Calculated properties

formula & space group & system & theory & remark & result \\
\hline
Cd3Hg2S4Te & Imm2 & (100) surface, 8.5 Å film & hybrid DFT (HSE06) & - & ionization energy 5.81 eV \\
MgInSnBi & - & (110) film, about 7 Å thick (on the ordered crystal's own axes), with Cd for the outermost In & HSE03 & doubtful: this k-mesh is coarse for a metal & workfunction 4.17 eV \\
Cd$_3$Hg$_3$S$_2$Te$_4$ & Pm & selenium-on-tellurium substitution (site 2 of 4), 1/8 substitution & DFT (PBEsol) & - & calculated energy of the lowest unoccupied state relative to the highest occupied state 0.000 eV \\
Ca$_3$MnNiO$_6$ & R$\bar{3}$c & neutral manganese antisite on the nickel site, calculated in a cell of 44 atoms & DFT (r2SCAN) & not the ground state & M$_{tot}$ per cell 23 μB; maximum local spin moment 4.293 μB \\
InMnVF6 & P312 & (11-20) surface, 5.5 Å film & DFT (r2SCAN) & - & maximum local spin moment 4.296 μB \\
NbFeP & Pnma & - & DFT (r2SCAN) & - & density of states within about 0.4 eV of the Fermi energy 0.423 states/eV per atom; Hill-averaged shear modulus G$_H$ 150.9 GPa; Hill-averaged Young's modulus 380.5 GPa; polycrystalline Poisson's ratio ν (Hill average) 0.261; longitudinal acoustic velocity (polycrystalline average) 7.677 km s⁻¹; polycrystalline transverse sound velocity 4.367 km s⁻¹ \\
Cd$_2$HgS$_3$ & Cmc2$_1$ & - & DFT (r2SCAN) & - & formation energy -0.59 eV/atom \\
CsAlBiH & P3m1 & - & DFT (PBEsol) & - & Hill-averaged shear modulus G$_H$ 14.37 GPa; Hill-averaged Young's modulus 35.94 GPa; C$_{11}$ 58.18 GPa; C$_{12}$ 18.34 GPa; C$_{13}$ 12.03 GPa; C$_{33}$ 29.41 GPa \\
Y$_2$In$_4$O$_9$ & Cm & - & SevenNet-l3i5 (machine-learned potential) & - & B$_0$ 140 GPa \\
(100)-oriented Co$_4$Pt$_5$Ni$_4$ surface & I4/m & d$_{slab}$ = 9.4 Å & MACE-MPA-0 (machine-learned potential) & - & surface energy σ 2.53 J/m^2 \\
La$_2$Zn$_4$Al$_3$Si & C222 & magnesium-on-zinc substitution (site 2 of 3), 1/12 substitution & vdW-DF2 & doubtful: it includes the strain energy of another functional's geometry & substitution energy 0.34 eV \\
Pb$_4$Sn$_4$Se$_3$Te$_5$ & Cm & bismuth-on-lead substitution (site 1 of 3), 1/8 substitution & AM05 & doubtful: it includes the strain energy of another functional's geometry & substitution energy 0.87 eV \\
(001)-oriented TlFeBr$_3$ surface & Pnma & d$_{slab}$ = 7.5 Å & SevenNet-0 (machine-learned potential) & - & surface energy σ 0.06 J/m^2 \\
(110)-oriented BaCa$_2$Au$_2$ surface & Cmc2$_1$ & d$_{slab}$ = 8.3 Å & hybrid DFT (HSE06) & - & workfunction 2.51 eV \\
ordered MgTe$_{0.75}$Se$_{0.25}$ & Pm$\bar{3}$m & - & DFT (r2SCAN) & - & mean atomic volume 24.9 A^3/atom \\
(101)-oriented TiBi$_2$ surface & I4/mcm & d$_{slab}$ = 4.5 Å & r2SCAN+rVV10 & - & density of states within about 0.2 eV of the Fermi energy 0.635 states/eV per atom \\
PbTi$_3$O$_7$ & P2$_1$/m & lithium-on-lead substitution, 1/4 substitution & r2SCAN+rVV10 & doubtful & M$_{tot}$ per cell 1 μB \\
Pd$_3$Bi$_2$MnO$_8$ & P$\bar{1}$ & - & DFT (r2SCAN) & - & density of states within about 0.4 eV of the Fermi energy 0.166 states/eV per atom; spin polarization near the Fermi level 13.86 %; maximum local spin moment 2.716 μB \\
Sr$_2$TaNb$_4$O$_9$ & P4/mmm & - & DFT (PBEsol) & - & density of states within about 0.4 eV of the Fermi energy 0.212 states/eV per atom \\
Au$_5$InGe & P4/mmm & neutral missing indium atom, 28-atom supercell, elemental reference states & hybrid DFT (HSE06) & doubtful: it includes the strain energy of another functional's geometry & energy of formation 1.21 eV \\
Ga2AlAs3 & R3 & Sn substituting for Al (site 1 of 2), 1 in 8 & DFT (PBEsol) & - & calculated largest spacing between adjacent energy levels near the Fermi level 0.559 eV; calculated energy of the lowest unoccupied state relative to the highest occupied state 0.000 eV \\
MgSc$_2$Pt$_2$ & P4/mbm & neutral missing scandium atom, calculated in a cell of 30 atoms & DFT (PBEsol) & - & density of states within about 0.4 eV of the Fermi energy 0.677 states/eV per atom \\
(110)-oriented Fe$_3$Pt$_2$Ni surface & P4/mmm & d$_{slab}$ = 7.5 Å & HISS & - & workfunction 4.62 eV \\
Ta3WS7Se & Cm & - & BEEF-vdW & - & density of states within about 0.4 eV of the Fermi energy 0.514 states/eV per atom \\
La$_2$Au$_4$Ga$_3$Sb & P$\bar{4}$m2 & neutral missing gallium atom (5-fold site), 30-atom supercell, elemental reference states & hybrid DFT (HSE06) & doubtful: it includes the strain energy of another functional's geometry & energy of formation 1.50 eV \\
MoFe$_3$Ir$_{12}$ & P4/mmm & - & DFT (r2SCAN) & not the ground state & density of states within about 0.4 eV of the Fermi energy 0.764 states/eV per atom; spin polarization near the Fermi level 20.28 %; maximum local spin moment 3.255 μB \\
HfNbSnS$_6$ & P312 & - & r2SCAN+rVV10 & - & density of states within about 0.2 eV of the Fermi energy 0.239 states/eV per atom \\
Au$_3$Cu$_5$Sn$_8$ & P$\bar{3}$m1 & neutral missing tin atom (site 4 of 4), calculated in a cell of 48 atoms & DFT (r2SCAN) & - & density of states within about 0.4 eV of the Fermi energy 0.333 states/eV per atom \\
In$_6$N$_4$PAs & P3m1 & neutral phosphorus antisite on the indium site (site 2 of 6), calculated in a cell of 36 atoms & PBE0 & doubtful & calculated largest spacing between adjacent energy levels near the Fermi level 0.651 eV; calculated energy of the lowest unoccupied state relative to the highest occupied state 0.651 eV; M$_{tot}$ per cell 0.000 μB \\
MgTiZn & P4/nmm & - & DFT (PBEsol) & - & B$_0$ 70 GPa \\
Co2FeAl & Fm-3m & Cd substituting for Co, 1 in 16 & DFT (PBEsol) & - & a 5.678 Å; mean dopant-site bond length (CN = 8) 2.560 Å; change in cell volume per atom 2.761 % \\
(11$\bar{2}$0)-oriented In$_2$AlN$_3$ surface & P$\bar{3}$m1 & d$_{slab}$ = 7.9 Å & DFT (PBEsol) & - & surface energy σ 1.82 J/m^2 \\